Computed values

[r²SCAN] Ba3Ga(BO3)3 (R-3): number of 2p electrons per boron atom in filled states = 1.1, VBM-referenced center of mass of the occupied B 2p partial DOS = -4.07 eV, number of 2p electrons per oxygen atom in filled states = 5.1, VBM-referenced center of mass of the occupied O 2p partial DOS = -2.40 eV